| Crystal | Case | Theory | Remark | Result |
|---|---|---|---|---|
| α-cristobalite SiO2 (101) with silanol number αOH = 4.9 nm⁻² (single silanols) | O atom (in CHCuO2; bonded to C and Cu; one of 2 alike) of the adsorbed product of the step O-Cu(hfac)* + HCOOH → O-Cu(O2CH)* + Hhfac (earlier: Cu(hfac)2 binds at O-H and loses hfac as Hhfac), coverage 0.61 per nm² | PBEsol ΔSCF on r²SCAN+rVV10 geometries | its lab check passed, but had no case like this; the product may have lower forms | core-level O 1s binding energy (from the vacuum level of the adsorbate-free surface, calibrated to one measured line) 537.89 eV; core-level O 1s binding-energy shift (relative to the substrate's own line) -0.05 eV |
| bixbyite In2O3 exposing an adsorbate-free (111) plane | surface O atom (bonded to 3 In, and to Ta of the adsorbate; 0.5 Å below the adsorbate-free surface's top heavy atom) beside reacted TaCl5 (split into Cl4Ta (on In and O) and Cl (on In)), coverage 0.56 per nm² | PBEsol ΔSCF on r²SCAN+rVV10 geometries | its lab check passed, but had no case like this; other products may be lower | core-level O 1s binding energy (from the vacuum level of the adsorbate-free surface, calibrated to one measured line) 535.89 eV; core-level O 1s binding-energy shift (relative to the substrate's own line) 0.78 eV |
| hydroxylated monoclinic HfO2 (001) facet with 7.6 μ-OH groups per nm² | surface O atom (bonded to 2 Hf, and to Hf of the adsorbate; level with the adsorbate-free surface's top heavy atom) beside reacted HfCp(NMe2)3 (turned into C11H24HfN3 (with H from the slab, on Hf and O)), coverage 0.95 per nm² | PBEsol ΔSCF on r²SCAN+rVV10 geometries | its lab check passed, but had no case like this; other products may be lower | core-level O 1s binding energy (from the vacuum level of the adsorbate-free surface, calibrated to one measured line) 535.31 eV; core-level O 1s binding-energy shift (relative to the substrate's own line) -0.09 eV |
| clean (110) face of TiO2 in the rutile structure | surface O atom (bonded to H and 2 Ti; donating an H bond to N; level with the adsorbate-free surface's top heavy atom) beside the adsorbed product of the step NH3 → NH2* + H* (NH3 dissociates at a bond to H), coverage 0.87 per nm² | PBEsol ΔSCF on r²SCAN+rVV10 geometries | the product may have lower forms | core-level O 1s binding energy (from the vacuum level of the adsorbate-free surface, calibrated to one measured line) 536.86 eV; core-level O 1s binding-energy shift (relative to the substrate's own line) 0.75 eV |
| bare hexagonal La2O3(0001) | surface O atom (bonded to 3 La, and to Si of the adsorbate; 0.6 Å above the adsorbate-free surface's top heavy atom) beside reacted SiHCl3 (split into Cl2HSi (on La and O) and Cl (on La)), coverage 0.83 per nm² | r²SCAN ΔSCF on r²SCAN+rVV10 geometries | its lab check passed, but had no case like this; other products may be lower; a little less sure, as it converged slowly | core-level O 1s binding energy (from the vacuum level of the adsorbate-free surface, calibrated to one measured line) 535.76 eV |
| bare (0001) surface of α-Al2O3 | surface O atom (bonded to 3 Al, and to Si of the adsorbate; 0.2 Å below the adsorbate-free surface's top heavy atom) beside the adsorbed product of the step SiCl3* → SiCl2* + Cl* (earlier: Si2Cl6 dissociates at its bond to SiCl3; SiCl3 = trichlorosilyl), coverage 0.73 per nm² | HSE06 ΔSCF on r²SCAN+rVV10 geometries | its lab check passed, but had no case like this; the product may have lower forms | core-level O 1s binding energy (from the vacuum level of the adsorbate-free surface, calibrated to one measured line) 537.51 eV; core-level O 1s binding-energy shift (relative to the substrate's own line) 2.28 eV |
| OH-terminated amorphous InGaZnO4 (6.9 OH nm⁻²) | surface O atom (bonded to H and Ga, and to Zr of the adsorbate; donating an H bond to O; 1.4 Å below the adsorbate-free surface's top heavy atom) beside the adsorbed product of the step O-Zr(NMe2)3* + H2O → O-Zr(NMe2)2(OH)* + HNMe2 (earlier: Zr(NMe2)4 binds at O-H and loses NMe2 as HNMe2), coverage 0.86 per nm² | PBEsol ΔSCF on r²SCAN+rVV10 geometries | its lab check passed, but had no case like this; one small patch, and a learned potential made the glass; the surface is metastable, as it has a lower form; the product may have lower forms | core-level O 1s binding energy (from the vacuum level of the adsorbate-free surface, calibrated to one measured line) 535.88 eV; core-level O 1s binding-energy shift (relative to the substrate's own line) 1.23 eV |
| adsorbate-free Ir(111) | O atom (bonded to C; O-C 1.14 Å; one of 2 alike) of intact adsorbed dicobalt hexacarbonyl tert-butylacetylene, coverage 0.63 per nm² | r²SCAN ΔSCF on r²SCAN+rVV10 geometries | its lab check passed, but had no case like this; partly dissociated, with a bond stretched by over 18%; at best metastable, as a reacted form is lower; a charge-transfer final state, so the main line may lie higher | core-level O 1s binding energy (from the Fermi level, calibrated to one measured line) 532.32 eV |